Computed values

formula; symmetry; system; theory; remark; electron effective mass [electron masses]; observed
WSe2; P-6m2; +1.8% shear strain between [11-20] and [1-100]; rev-vdW-DF2; doubtful; 0.51; -
CuTeAsSe; R3m; -; PBEsol; doubtful: the gap is so narrow that the bands may be inverted; 0.32; -
K₂LiGaF₆; #225; at 2.5 GPa; r2SCAN; -; 0.71; -
BaYLiSe₃; #11; -; LAK; -; 0.47; -
Sr₂Cu₂MgO₂Se₂; #139; at 4 GPa; PBEsol; -; 0.20; -
ordered MgSb₀.₅As₁.₅; #36; at 1 GPa; PBEsol; -; 0.35; -
ScAl6BN8; P3m1; -; PBEsol; -; 1.20; -
Sr₂CdAsSb; #36; -; r2SCAN; -; 0.14; -
CdGePAs; #24; -; PBEsol; doubtful: the gap is so narrow that the bands may be inverted; 0.03; -
Ge₂MgS₂Te; #164; -; TASK; -; 0.27; -
Sr3VN3; Cmcm; -; N12; -; 1.12; -
SrTiO3; I4/m; +2% biaxial strain in the (001) plane; PBEsol; doubtful; 1.92; SrTiO3 (Pm-3m): electron mass = 1.3 m_e (density-of-states, degenerate n-type, Schottky barrier tunnelling)
ordered In₀.₆₂₅Ga₀.₂₅Sc₀.₁₂₅N; #156; -; r2SCAN; -; 0.12; -
HgInTeI; #156; -1.6% biaxial strain in the (0001) plane; SCAN; -; 0.14; -
ordered Mg₀.₈Zn₀.₂Se₀.₂Te₀.₈; #119; -; r2SCAN; -; 0.20; -
iodide of Millon's base (Hg₂NI); -; -; GLLB-SC; -; 0.19; -